Simulation summary

Calculations on an O atom (bonded to 2 Ga and 1 Zn; 3.70 Å from the defect) at interstitial H (charge +1; as a hydroxyl; nearest metals Ga at 2.4 Å, Ga at 2.4 Å, Ga at 2.6 Å, Zn at 2.7 Å and Zn at 3.1 Å) in amorphous oxide of Ga and Zn in the atomic ratio 5:1 with r2SCAN (remark: such values missed their lab check; a learned potential made the glass) yield a ¹⁷O NMR quadrupolar coupling parameter C_Q of 3.67 MHz and an electric field gradient asymmetry parameter of 0.69.

Calculations on the iron–nitrogen complex (Fe_Ga–N_i) in wurtzite gallium nitride (P63mc) (charge +2, spin 2, about C1 symmetry, nucleus: Fe with 5 N at 1.93 to 2.04 Å, part of the defect and with the most spin) with r²SCAN on HSE06 geometries (remark: transition-metal guests' couplings missed their lab check; may be spin-contaminated; the orbital term is left out, and may be large) yield a ⁵⁷Fe Fermi contact coupling of -5.88 MHz and an anisotropic ⁵⁷Fe hyperfine coupling constant b (A∥ = a + 2b) of 2.56 MHz.

With optB88-vdW//rev-vdW-DF2, we obtain for the reaction CH3C(O)2CHC(CH3)O* → CH3C(CH)O* + CH3C(O)O* on Pt(111) (remark: not checked against measurements) a surface reaction energy ΔE, each adsorbate in its own cell of -1.45 eV.

Calculations on the sulfur–fluorine complex (S_C–F_i) in 4H-silicon carbide (ground-state structure at each charge state q) with DD-r²SCAN (remark: not checked against measurements) yield a minimum eigenvalue of the elastic dipole tensor P(q = +1), electron chemical potential at the VBM (positive for a defect that expands the host) of 23.8 eV, a middle eigenvalue of the elastic dipole tensor, charge state +1, EF at the valence band maximum (positive for lattice expansion) of 25.9 eV and a maximum principal elastic dipole, charge +1, EF − E_VBM = 0 (positive for expansion) of 26.3 eV.

Calculations on an In atom (bonded to 6 O; 2.79 Å from the defect) at an O vacancy with one H 3.3 Å away (charge -1; as H on metal; the missing O was bonded to 3 In and 1 Zn; the metals nearest to the vacant site are In at 1.7 Å, In at 2.1 Å, In at 2.5 Å, In at 2.7 Å and Zn at 3.7 Å) in amorphous In-Ga-Zn oxide (In:Ga:Zn = 3:1:2) with r2SCAN (remark: such values missed their lab check, which had only other elements; a learned potential made the glass; it may ionize in a larger cell; metals trap two of the electrons, and in HSE06 such forms are almost never as stable as charge +1) yield a ¹¹⁵In C_Q of -175 MHz and an electric field gradient asymmetry parameter of 0.53.

With transition-state theory on r²SCAN+rVV10 with PBEsol's prefactor, we obtain for a single F adatom on Mo(100) (remark: this method missed its lab check on barriers; the slab's magnetism may be an artefact; only a scale, as the barrier is under 3 kT) a hop frequency per pathway in the easiest direction at 400 °C of 3.4e+11 s⁻¹.

Calculations on an O vacancy with added 2 F near the interface of amorphous ZrO2 on amorphous SiO2 (1.2 Å into the amorphous ZrO2 from interface 1) with r2SCAN (remark: one site in one model; the defect moves or rebonds away from this site; a lower structure may be missing; not checked against measurements) yield a DFT reaction energy of passivation against F2 molecules, EF at mid-gap in amorphous ZrO2 (negative values exothermic) of -7.28 eV and a passivation energy by reaction with 2 HF molecules and release of H2, negative if exothermic, Fermi level at midgap of amorphous ZrO2 of -1.65 eV.

With RPBE//rev-vdW-DF2, we obtain for the loss of one O atom from adsorbed HCOOH to the Ru(0001) surface, leaving CHOH* and O*, at a PF3 precoverage of 2.9 per nm² (1.02 nm² surface supercell) (remark: not checked against measurements; an adsorbed state may be short-lived) a surface reaction energy ΔE, each adsorbate in its own cell of 0.07 eV.

With r²SCAN+rVV10, we obtain for ferroelectric orthorhombic (Pca2_1) Hf0.5Zr0.5O2(111) sandwiched between short-circuited Ir(111) electrodes (6 cation planes thick, ordered alloy, fcc Ir strained to fit the film, abrupt single-domain model, polarization counted from cubic fluorite, polarized from bottom to top, with one O vacancy just under cation plane 3 from the bottom (by its place in the cubic fluorite), on a site that is fourfold in the bulk, one per 45 Å², neutral cell) (remark: not checked against measurements) a Bader electron transfer from the defect to the bottom electrode atoms of 0.64 and an electrons transferred from defect to top-electrode atoms (Bader) of 0.17.

With LC-ωPBE-D3(BJ)/SMD//B3LYP-D4, we obtain for the aqueous oxidation of the Si-Si bond of SiH3-SiH3 (a cluster model of silicon) by H2O2 with HCl (multi-step oxidation pathway, 3 extra explicit waters, 1 mol L⁻¹ pre-associated etchant) (remark: this method missed its lab check; the vibrations don't confirm a saddle) a Gibbs energy of activation at 25 °C taken as the largest increase from the reactants or any preceding minimum of 146.1 kJ mol⁻¹ and a log₁₀(k_TST/s⁻¹) per bond (25 °C, [preassociated etchant] = 1 M) of -12.8.

With B3LYP-D4/C-PCM, we obtain for the third intermediate in breaking the Si-N bond of the silicon nitride model cluster Si(NHSiH3)(NH2)2-NH2 with H3PO4 in water (3 further explicit waters, etchant at 1 mol/L, associative path; at this point: adduct) a Si–N_LG distance (LG: leaving group) of 1.758 Å and an angle θ between the newly formed bond and the bond to the leaving group (LG) of 117 degrees.

Calculations on the silicon–titanium complex (SiHf–TiHf) in o-hafnia (Pca21) (charge -3, spin 3/2, about C1 symmetry, nucleus: Hf with 7 O at 2.09 to 2.19 Å, 3.91 Å from the atom with the most spin) with DD-PBE0 on HSE06 geometries (remark: hardly checked against measurements for such a metal; a state with opposed spins is lower; the ground state is unsure; the electron may be partly the host's own; the isotropic part lacks core polarization) yield an isotropic hyperfine coupling constant of ¹⁷⁷Hf of 3.84 MHz and a dipolar ¹⁷⁷Hf hyperfine coupling constant T (A∥ = a_iso + 2T) of 0.19 MHz.

Calculations on a Zn atom (bonded to 3 O; to 4 O without the defect; 1.69 Å from the defect) at an O vacancy with one H 2.4 Å away (charge -1; as H on metal; the missing O was bonded to 1 Ga and 2 Zn; the metals nearest to the vacant site are Ga at 1.4 Å, Zn at 1.6 Å, Zn at 1.7 Å, Ga at 3.3 Å and Ga at 3.4 Å) in amorphous oxide of Ga and Zn in the atomic ratio 1:1 with r2SCAN (remark: such values missed their lab check; a learned potential made the glass; metals trap two of the electrons) yield a zinc-67 quadrupolar coupling C_Q of -18.4 MHz and an electric field gradient asymmetry parameter of 0.64.

Calculations on the band of the Hf-Cl stretch of Cl bonded to Hf (mixed with the Hf-O stretch of OH bonded to Hf and Sn; one mode per cell) at the reacting site after the step Sn-O-H* + HfCl4 → Sn-O-HfCl3* + HCl (earlier: SnCl4 binds at O-H and loses Cl as HCl, then H2O replaces the grafted group's Cl with OH, releasing HCl (three times)) on α-cristobalite SiO2(101) with a single-silanol density of 4.9 nm⁻² (1.6 nm² supercell) with r²SCAN+rVV10 (remark: not checked against measurements; the product may have lower forms; less sure, as it couples to atoms that were held) yield an integrated IR absorption intensity per cell, polarised along the surface normal of 23 km/mol.

Calculations on an oxygen vacancy (VO) in rutile (titanium dioxide) (total magnetic moment 1 μB for q = +1 and 2 μB for q = 0) with HSE06 (remark: depends on the cell's size; such values missed their lab check) yield a ΔE_rel at q = +1, initial geometry q = 0 of 0.92 eV, a Huang–Rhys factor in charge state +1, starting from the geometry of charge state 0 of 21, a 1D effective phonon energy ħΩ, charge +1, +1/0 CCD of 36 meV and a 1D effective phonon energy ħΩ, charge 0, +1/0 CCD of 33 meV.

With r2SCAN, we obtain for a Ga atom (bonded to 4 O; 2.82 Å from the defect) at interstitial H (charge +1; as a hydroxyl; nearest metals Ga at 2.5 Å, In at 2.6 Å, Zn at 2.7 Å, In at 2.8 Å and Ga at 2.8 Å) in non-crystalline In–Ga–Zn oxide with [In]:[Ga]:[Zn] = 2:3:1 (remark: such values missed their lab check; a learned potential made the glass; the sign means little, as η is near 1) a ⁷¹Ga NMR quadrupolar coupling parameter C_Q of -21.5 MHz and an electric field gradient asymmetry parameter of 0.96.

Calculations on Si DB with Si_2O backbonding near the HfSiO4/Si(001) interface (0.7 Å into the Si from interface 1, the upper (001) face of Si against HfSiO4, total charge 0, reaction: Si-H + H′2 → Si-H′ + HH′) with HSE06 (remark: one path at one site in one model; the products have a lower arrangement; this method missed its lab check) yield a relative energy of the final state (zero = neutral passivated site alone + H2 gas) of 0.43 eV.

With r²SCAN+rVV10, we obtain for HfO2 in the tetragonal P42/nmc phase with 3.12% aluminum and 3.12% phosphorus substitution on the cation sublattice (no applied stress, one SQS realization with cell contents Hf30AlPO64) (remark: not checked against measurements; the tetragonal cell is distorted, and is tetragonal only on average) a VRH bulk modulus of 219 GPa and a Hill shear modulus, GH of 53 GPa.

With LAK on r²SCAN geometries, we obtain for a Zn atom (bonded to 3 O and 1 H; to 4 O without the defect; 1.92 Å from the defect) at an O vacancy holding one H (charge +1; as H on metal; the missing O was bonded to 2 Ga and 1 Zn; nearest metals Ga at 1.8 Å, Zn at 2.2 Å, Ga at 2.9 Å, Zn at 3.1 Å and Zn at 3.2 Å) in non-crystalline In–Ga–Zn oxide with [In]:[Ga]:[Zn] = 1:1:2 (remark: such values missed their lab check; a learned potential made the glass; includes a lasting rearrangement of the glass; the sign means little, as η is near 1) a zinc-67 quadrupolar coupling C_Q of 27.6 MHz.

Calculations on a single Fe adatom at an A step (with a square microfacet) of Os(0001) with transition-state theory on r²SCAN+rVV10 (remark: this method missed its lab check on barriers) yield a downhill hop rate across the step edge, per path, 25 °C of 650 s⁻¹, a downhill hop rate across the step edge, per path, 100 °C of 57000 s⁻¹, a downhill hop rate across the step edge, per path, 250 °C of 9.6e+06 s⁻¹ and a downhill hop rate across the step edge, per path, 400 °C of 1.6e+08 s⁻¹.

Calculations on the reaction CH3CCH* → CH2CCH* + H* on Si/Ti-terminated C54-TiSi2(131) (axes a < b < c) with harmonic transition-state theory on rev-vdW-DF2 (remark: this method missed its lab check on barriers) yield a 200 °C forward rate constant, log10(k/s⁻¹) of 6.8, a 300 °C forward rate constant, log10(k/s⁻¹) of 7.8, a 400 °C forward rate constant, log10(k/s⁻¹) of 8.5, a log10(k_rev/s⁻¹) at 300 °C, per site at unit coverages of 8.0 and a log10 of the reaction probability per incident gas molecule at 300 °C of 0.0.

With PBEsol ΔSCF on r²SCAN+rVV10 geometries, we obtain for an N atom (bonded to 2 C) of intact adsorbed 1,2,4-triazole on pristine Co(0001) (coverage 1.19 × 10¹⁴ cm⁻²) (remark: its lab check passed, but had no case like this; a charge-transfer final state, so the main line may lie higher) a N 1s binding energy (referenced to the Fermi level, calibrated to one measured line) of 399.10 eV.

With harmonic transition-state theory on r²SCAN+rVV10//rev-vdW-DF2, we obtain for the reaction Rh(acac)(cod)* → Rh(cod)* + acac* on Rh(211) precovered with 7.9 O per nm² (1.78 nm² cell, acac: acetylacetonate, cod: 1,5-cyclooctadiene) (remark: the same calculation in rev-vdW-DF2 missed its lab check on clean surfaces' barriers; the surface itself rearranges; only an estimate, as no saddle converged; the slab's lower magnetic state isn't used; may be too fast, as any rise to the separated fragments isn't counted) a 200 °C forward rate constant, log10(k/s⁻¹) of 9.3, a 300 °C forward rate constant, log10(k/s⁻¹) of 10.2 and a 400 °C forward rate constant, log10(k/s⁻¹) of 10.8.

With TASK, we obtain for substitutional C on the Si site near the SiO2/4H-SiC(1-100) interface (3-C, 1-O bonded site in 4H-SiC, 0.3 Å from interface 2) (remark: one site in one model; the same calculation in HSE06 missed its lab check) a defect effective U parameter centered on charge state 0 of 2.95 eV and a defect effective U parameter centered on charge state -1 of 0.29 eV.

With r²SCAN+rVV10, we obtain for a lone yttrium adatom on otherwise adsorbate-free β-Si3N4(0001) (remark: the adatom is metastable, as it's lower once it enters or rearranges the surface; the surface is metastable, as it has a lower form) a nearest N neighbor distance at the minimum-energy binding site of 2.28 Å, an adatom z coordinate at its ground-state site, with the clean surface's topmost atom at z = 0 of 0.70 Å, an atoms-in-molecules (AIM) charge at the lowest-energy site of 1.98 e and an absolute Hirshfeld spin moment of the adatom at its most stable site of 0.16 μB.

With r2SCAN, we obtain for chromium at an interstitial site (Cr_i) in tantalum nitride (P-6m2) a Bader charge on Cr of 0.08 e, a magnetic moment on the Cr atom of 0 μB, a relaxation volume ΔV_rel of 16.6 Å3 and a closest Cr-N contact of 1.72 Å.

With LAK on r²SCAN geometries, we obtain for a Ga atom (bonded to 4 O at 1.83 to 1.90 Å) in non-crystalline In–Ga–Zn oxide with [In]:[Ga]:[Zn] = 3:2:1 (melt-quench model no. 4, without defects) (remark: such values missed their lab check; a learned potential made the glass) a ⁷¹Ga NMR quadrupolar coupling parameter C_Q of 16.2 MHz.

Calculations on a Ga atom (with a share of the trapped electrons; neighbours O at 1.88, 1.90 and 1.96 Å; nearest metal In at 2.71 Å; 1.75 Å from the defect) at an O vacancy with one H 2.7 Å away (charge -1; as H on metal; the missing O was bonded to 2 In and 1 Ga; the metals nearest to the vacant site are In at 1.5 Å, Ga at 1.7 Å, In at 2.9 Å, Zn at 3.2 Å and In at 3.3 Å) in non-crystalline In–Ga–Zn oxide with [In]:[Ga]:[Zn] = 3:1:1 with r2SCAN (remark: a learned potential made the glass; metals trap two of the electrons, and in HSE06 such forms are almost never as stable as charge +1; includes a lasting rearrangement of the glass) yield a number of s electrons gained within the atom's sphere on introducing the defect of 0.07.

Calculations on a freestanding (100) thin film (t = 1.47 nm) of intermetallic Cu3Al (Pmmn) (a shorter than b, 7 atomic layers, 300 K, current along [001]) with PBEsol on rescaled r²SCAN geometries (remark: not checked against measurements) yield a conductance per unit width in the ballistic limit (Fermi energy shifted by -0.2 eV) of 15.4 G₀/nm, a conductance per unit width in the ballistic limit (Fermi energy shifted by -0.1 eV) of 15.8 G₀/nm, a conductance per unit width in the ballistic limit (Fermi energy shifted by +0.1 eV) of 17.1 G₀/nm and a conductance per unit width in the ballistic limit (Fermi energy shifted by +0.2 eV) of 17.0 G₀/nm.

Calculations on an added Cl atom (bonded to 1 Si at 2.14 Å and 1 Hf at 2.73 Å with an angle of 113°; 1.0 Å into the amorphous HfO2 from the interface) at a Si dangling bond (backed by three Si) with added Cl (charge 0; at the interface) in a stack of HfO2/Si(001) with HSE06 (remark: one small model of the interface) yield a ground-state IAO charge of Cl of -0.20 e.

With ωB97M-V/SMD//B3LYP-D4 with 12 explicit outer waters and a learned potential's vibrations, we obtain for the aqueous conversion of [Fe(CH2N5)2(H2O)4] (octahedral, quintet, ligand bound by 2 ring N) to [Fe(CH2N5)2(H2O)3] (trigonal bipyramidal, quintet, ligand bound by 2 ring N) (balanced by liquid water; ligand, in any protonation state: 5-aminotetrazolate) (remark: not checked against measurements; unsure by about 10 kJ/mol) a ΔG° at 25 °C of 23.0 kJ mol⁻¹.

Calculations on the reaction Al(CH3CH(CH2)CH3)3F* → Al(CH3CH(CH2)CH3)2F* + CH3CH(CH2)CH3* on Al-terminated D023-ZrAl3(110) with harmonic transition-state theory on r²SCAN+rVV10//rev-vdW-DF2 (remark: the same calculation in rev-vdW-DF2 missed its lab check on barriers) yield a 200 °C forward rate constant, log10(k/s⁻¹) of 5.1, a 300 °C forward rate constant, log10(k/s⁻¹) of 6.5, a 400 °C forward rate constant, log10(k/s⁻¹) of 7.4 and a log10(k_rev/s⁻¹) at 300 °C, per site at unit coverages of 3.1.